Computed values

Q: What does LAK on r2SCAN geometries give for an O atom (bonded to 2 Ga and 1 Zn; 3.65 Å from the defect) at interstitial H (charge -1; as a hydroxyl; nearest metals Ga at 2.5 Å, Zn at 2.7 Å, Ga at 2.8 Å, Zn at 2.9 Å and In at 2.9 Å) in In-Ga-Zn oxide (amorphous, 1:3:6 metal atomic ratio) (remark: such values missed their lab check; a learned potential made the glass; metals trap two of the electrons, and in HSE06 such forms are almost never as stable as charge +1; includes a lasting rearrangement of the glass)?
A: The nuclear quadrupole coupling constant C_Q of ¹⁷O is 4.38 MHz.

Task: estimate the r2SCAN result for an O atom (bonded to 4 In; 3.93 Å from the defect) at interstitial H (charge +1; as a hydroxyl; nearest metals In at 2.4 Å, In at 2.6 Å, In at 2.6 Å, In at 2.8 Å and In at 2.9 Å) in indium gallium oxide (amorphous, 3 In per 1 Ga) (remark: such values missed their lab check; a learned potential made the glass).
Answer: nuclear quadrupole coupling constant C_Q of ¹⁷O -2.74 MHz and asymmetry η_Q of the quadrupole coupling tensor 0.30